1. clinopyroxene CaZnGe$_{2}$O$_{6}$: HSE06 with spin-orbit coupling where it matters, at 300 K n-type DOS effective mass m$_{d}$* at the HSE06 level 0.36 m_0
2. orthorhombic CaHfO3 (Pnma): HSE06 with spin-orbit coupling where it matters, at 300 K n-type DOS effective mass m$_{d}$* at the HSE06 level 0.87 m_0
3. InV$_{3}$O$_{9}$ (P2$_{1}$/m, #11): HSE06 with spin-orbit coupling where it matters, at 300 K n-type DOS effective mass m$_{d}$* at the HSE06 level 5.05 m_0
4. byströmite (MgSb$_{2}$O$_{6}$): HSE06 with spin-orbit coupling where it matters, at 300 K n-type DOS effective mass m$_{d}$* at the HSE06 level 0.32 m_0
5. NdHfSbO6 (P312): HSE06 with spin-orbit coupling where it matters, at 300 K (remark: without spin-orbit coupling) n-type DOS effective mass m$_{d}$* at the HSE06 level 0.48 m_0
6. pre-perovskite PbTiO$_{3}$: HSE06 with spin-orbit coupling where it matters, at 300 K n-type DOS effective mass m$_{d}$* at the HSE06 level 1.51 m_0
7. Mg3MoO6 (R-3), carriers: electrons: HSE06 with spin-orbit coupling where it matters, at 300 K n-type DOS effective mass m$_{d}$* at the HSE06 level 7.54 m_0
8. Ca$_{4}$In$_{6}$O$_{13}$ (Iba2, #45): HSE06 with spin-orbit coupling where it matters, at 300 K n-type DOS effective mass m$_{d}$* at the HSE06 level 0.35 m_0
9. Ba$_{3}$ZnO$_{4}$ (R$\bar{3}$c, #167): HSE06 with spin-orbit coupling where it matters, at 300 K n-type DOS effective mass m$_{d}$* at the HSE06 level 1.63 m_0
10. ZnSn(BO$_{3}$)$_{2}$ (R$\bar{3}$, #148): HSE06 with spin-orbit coupling where it matters, at 300 K n-type DOS effective mass m$_{d}$* at the HSE06 level 0.57 m_0
11. BaTe$_{2}$O$_{6}$ (Cmcm, #63): HSE06 with spin-orbit coupling where it matters, at 300 K n-type DOS effective mass m$_{d}$* at the HSE06 level 1.15 m_0
12. ZnBeGe$_{2}$N$_{4}$ (Pmn2$_{1}$, #31): HSE06 with spin-orbit coupling where it matters, at 300 K n-type DOS effective mass m$_{d}$* at the HSE06 level 0.28 m_0